First-principles data

fluorinated monoclinic HfO2(-111), with 18.3 F per nm², surface Hf atom (bonded to 5 F and 2 O, and to C of the adsorbate; 0.8 Å below the adsorbate-free surface's top heavy atom) beside intact adsorbed MgCp2, coverage 0.76 per nm² by r2SCAN+rVV10 (remark: the surface is metastable, as it has a lower form; partly dissociated, with a bond stretched by over 18%; a bond of the surface opens) => smallest bonded Hf–F distance 1.94 angstrom, maximum Hf–F bond length 2.26 angstrom, smallest bonded Hf–O distance 2.24 angstrom, maximum Hf–O bond length 2.78 angstrom, surface–adsorbate Hf–C bond length 2.30 angstrom